First-principles data

When MoO2Cl2 adsorbed on a full inhibitor layer of (dimethylamino)trimethylsilane (bound by SiMe3(NMe2) + H* → SiC3H9* + C2H7N; 2.8 per nm²), less one molecule per cell, on amorphous SiO2 film surface with an areal OH density of 4.1/nm² (1.45 nm² cell) is calculated with HSE06-D3(BJ)//r2SCAN+rVV10 (remark: not checked against measurements; one patch of a glass that a learned potential made; the slab has a lower form), the ΔE_ads for the molecularly adsorbed state (negative = stable) is -0.57 eV.

When bis(tert-butylimido)bis(dimethylamido)molybdenum adsorbed on a full inhibitor layer of butanethiol (bound by BuSH → C4H9S* + ½ H2; 5.9 per nm²), less one molecule per cell, on clean Mo(110) (1.54 nm² cell) is calculated with r2SCAN+rVV10 (remark: not checked against measurements; its electronic state is in doubt), the ΔE_ads for the molecularly adsorbed state (negative = stable) is -0.71 eV.

When triisobutylaluminium adsorbed on bare W(110) (1.48 nm² cell) is calculated with rev-vdW-DF2//r2SCAN+rVV10 (remark: this method missed its lab check on desorption), the ΔE_ads for the molecularly adsorbed state (negative = stable) is -2.59 eV.

When bis(ethylcyclopentadienyl)ruthenium adsorbed on a full inhibitor layer of diethyl sulfide (bound by Et2S → C4H9S* + ½ H2; 2.7 per nm²), less one molecule per cell, on clean Cu(111) (1.48 nm² cell) is calculated with rev-vdW-DF2//r2SCAN+rVV10 (remark: not checked against measurements), the ΔE_ads for the molecularly adsorbed state (negative = stable) is -0.84 eV.

When (cyclopentadienyl)tris(dimethylamido)hafnium adsorbed on a full inhibitor layer of acetic acid (bound by AcOH + OH* → C2H3O2* + H2O; 6.7 per nm²) on amorphous HfO2 with 6.7 OH per nm² (1.19 nm² cell) is calculated with rev-vdW-DF2//r2SCAN+rVV10 (remark: not checked against measurements; one patch of a glass that a learned potential made), the ΔE_ads for the molecularly adsorbed state (negative = stable) is -0.80 eV.

We ran r2SCAN+rVV10 on tetrakis(dimethylamido)hafnium adsorbed on a full inhibitor layer of N,N-dimethylaniline (bound by PhNMe2 → C8H10N* + ½ H2; 1.9 per nm²), less one molecule per cell, on clean Ru(0001) (1.57 nm² cell) (remark: not checked against measurements) and found that its ΔE_ads for the molecularly adsorbed state (negative = stable) is -2.49 eV.

We ran rev-vdW-DF2//r2SCAN+rVV10 on H2O adsorbed on a full inhibitor layer of acetic acid (bound by AcOH + NH2* → C2H3O2* + NH3; 4.3 per nm²) on amorphous Si3N4 with 4.3 NH2 and 4.3 NH per nm² (1.16 nm² cell) (remark: r2SCAN+rVV10 missed its lab check on layers' densities and losses; one patch of a glass that a learned potential made; the slab has a lower form) and found that its ΔE_ads for the molecularly adsorbed state (negative = stable) is -0.57 eV.

When pyridine adsorbed on bare Pt(111) (1.07 nm² cell) is calculated with rev-vdW-DF2//r2SCAN+rVV10 (remark: this method missed its lab check on desorption; its electronic state is in doubt), the ΔE_ads for the molecularly adsorbed state (negative = stable) is -1.61 eV.

When HfCl4 adsorbed on a full inhibitor layer of butanethiol (bound by BuSH + OH* → C4H9S* + H2O; 5.6 per nm²), less one molecule per cell, on Cu2O(100) with 5.6 bridging OH per 100 Å² (model for the native oxide on copper) (1.43 nm² cell) is calculated with optB88-vdW//r2SCAN+rVV10 (remark: not checked against measurements), the ΔE_ads for the molecularly adsorbed state (negative = stable) is -0.55 eV.

When bis(cyclopentadienyl)dihydridomolybdenum adsorbed on a full inhibitor layer of acetic acid (bound by AcOH + OH* → C2H3O2* + H2O; 5.4 per nm²) on amorphous Al2O3 film surface with an areal OH density of 7.2/nm² (1.11 nm² cell) is calculated with r2SCAN+rVV10 (remark: not checked against measurements; one patch of a glass that a learned potential made; the reference layer relaxed to a lower form; the slab has a lower form), the ΔE_ads for the molecularly adsorbed state (negative = stable) is -0.64 eV.

When SiH4 adsorbed on dimerized (100) face of Si0.5Ge0.5 (2×1 reconstruction, every dimer atom singly H-terminated) (1.22 nm² cell) is calculated with rev-vdW-DF2//r2SCAN+rVV10 (remark: not checked against measurements; one random arrangement of the alloy), the ΔE_ads for the molecularly adsorbed state (negative = stable) is -0.20 eV.

We ran RPBE//r2SCAN+rVV10 on H2 adsorbed on TiN(111), with a full layer of O in the places of the next N, and H on one O in three, carrying the product of Mo(CO)6 → Mo(CO)5* + CO (0.93 nm² cell) (remark: not checked against measurements; the precursor's own reaction is doubtful) and found that its ΔE_ads for the molecularly adsorbed state (negative = stable) is 0.04 eV.

When MoO2Cl2 adsorbed on a full inhibitor layer of (dimethylamino)trimethylsilane (bound by SiMe3(NMe2) + H* → SiC3H9* + C2H7N; 3.9 per nm²), less one molecule per cell, on amorphous Ta2O5 film surface with an areal OH density of 4.7/nm² (1.27 nm² cell) is calculated with rev-vdW-DF2//r2SCAN+rVV10 (remark: not checked against measurements; one patch of a glass that a learned potential made; the slab has a lower form), the ΔE_ads for the molecularly adsorbed state (negative = stable) is -0.61 eV.